Crystal	Symmetry	System	Method	Remark	Result
Ge2SiC	Pm, #6	Vac_C^0 (site 1 of 3), vs. pure elements, 24 atoms/cell	DFT (r2SCAN)	-	formation energy 0.3 eV
Y6N5F	-	(010)-oriented slab, t_film ≈ 10 Å, surface ∥ parent {110}_cubic	DFT (r2SCAN)	-	density of states within about 0.2 eV of the Fermi level 0.196 states/eV per atom
Ga6AlN7	Cm, #8	Vac_Ga^0 (site 3 of 6), vs. pure elements, 28 atoms/cell	r2SCAN+rVV10	-	formation energy 7.5 eV
Ce3YAg8In4	Pm-3m, #221	-	DFT (PBEsol)	-	density 8.993 g/cm³; mean distance to the nearest neighbour 2.994 Å; lattice constant a 6.967 Å; mean distance from Ce to its 8 nearest neighbours 3.032 Å; mean distance from Y to its 8 nearest neighbours 2.972 Å
WC-type HfS	-	Cl_S, site fraction 1/18	HISS	-	density of states within about 0.4 eV of the Fermi level 0.210 states/eV per atom
Cu2ZnGeTe4	I-4, #82	-	r2SCANh	-	calculated gap between filled and empty levels 0.599 eV
Ca4Mg3CoS8	Fmm2, #42	-	DFT (r2SCAN)	doubtful: the reference from which the result counts may be unsound	energy of mixing from CaMgS2 and CaCoS2 in the Pmmn structure 6.073 meV/atom
YScCS	R3m, #160	-	DFT (PBEsol)	-	volume 17 Å³/atom
Nb5Si3	Fmmm, #69	Ti_Nb (11-fold site), site fraction 1/20	r2SCAN+SOC	-	density of states within about 0.4 eV of the Fermi level 0.368 states/eV per atom
Hf3C2Sn	P63/mmc	Al substituting for Sn, 1 in 6	DFT (PBEsol)	-	density of states within about 0.4 eV of the Fermi level 0.236 states/eV per atom
Mg6MnGa2	P-62m	(10-10) surface, 6.9 Å film	vdW-DF-cx	not the ground state	density of states within about 0.2 eV of the Fermi level 0.714 states/eV per atom; spin polarisation near the Fermi level -37.47 %; largest spin moment on one atom 3.579 μB
Ni3Sn-type Ni3In(0001) slab	-	d_slab = 6.2 Å	MACE-MPA-0 (machine-learned potential)	-	surface energy 1.5 J/m2
Au2Ag	Pnma	neutral Au-on-Ag antisite, 24-atom cell	r2SCAN+SOC	-	density of states within about 0.4 eV of the Fermi level 0.261 states/eV per atom
PtPdCu2(110) slab	Fm-3m, #225	d_slab = 4.2 Å	DFT (r2SCAN)	-	work function 5.2 eV
V3Zn2N(001) slab	P4132, #213	d_slab = 6.5 Å	AM05	-	work function 3.4 eV
Cu6Zn	R-3, #148	Cd_Zn, site fraction 1/4	hybrid DFT (HSE06)	-	density of states within about 0.4 eV of the Fermi level 0.235 states/eV per atom